DFT results

| Crystal | Symmetry | Case | Method | Thermopower at 900 K for a doping level of 1e+18 cm⁻³ [uV/K] | Thermopower at 900 K for a doping level of 1e+19 cm⁻³ [uV/K] | Thermopower at 900 K for a doping level of 1e+20 cm⁻³ [uV/K] | Thermopower at 900 K for a doping level of 1e+21 cm⁻³ [uV/K] |
|---|---|---|---|---|---|---|---|
| CsNb(PO4)2 | #12 | electrons | r2SCAN with spin–orbit coupling | -759 | -561 | -364 | -175 |
| high-pressure delta-V2O5 | - | holes | HSE06 with spin–orbit coupling | 803 | 605 | 409 | 226 |
| Ag(XeF2)2(PF6) | I4/mcm | electrons | HSE06 with spin–orbit coupling | -737 | -539 | -342 | -156 |
| AgAl5Se8 | #111 | electrons | HSE06 with spin–orbit coupling | -580 | -387 | -222 | -106 |